DFT results

| Formula | Space group | Case | Theory | ΔV/V_0 [%] |
|---|---|---|---|---|
| CSe2 (carbon diselenide) | P42/mnm, No. 136 | at 3 GPa | HSE06+D3 | -30.64 |
| Co3Ni | P-6m2 | at 4 GPa | GGA-PBEsol | -1.564 |
| DyPtSb | I-4m2, No. 119 | at 3 GPa | GGA-PBEsol | -2.711 |
| SiTe2 | I4/mcm | at 3 GPa | r2SCAN meta-GGA | -5.793 |
| Ba3RhC3N3 | P63/m | at 2 GPa | r2SCAN meta-GGA | -3.443 |
| MgS4Se2Zn5 | P3m1, No. 156 | at 2 GPa | HSE06 hybrid DFT | -2.667 |
| T′-La-438 | - | at 2 GPa | r2SCAN meta-GGA | -1.307 |
| In3MnNi2 | P4/mmm, No. 123 | at 6 GPa | GGA-PBEsol | -4.421 |